Computed values

Crystal  Case  Functional  Remark  Result
Sn at an Cu site in a-Cu$_{50}$Zr$_{50}$  sample mean, one value per site  r²SCAN  not checked against measurements; a learned potential made the glass; only 1 site gave a value; sites were chosen for an easy hop of the host's atom  E$_{bind}$ to an adjacent Cu vacancy (> 0 for attraction) 0.57 eV
Zn at an Cu site in a-Cu$_{50}$Ta$_{50}$  sample mean, one value per site  RPBE on r2SCAN geometries  not checked against measurements; a learned potential made the glass; only 2 sites gave a value; sites were chosen for an easy hop of the host's atom  E$_{bind}$ to an adjacent Cu vacancy (> 0 for attraction) 0.07 eV; vacancy exchange barrier with a neighboring Cu vacancy 0.46 eV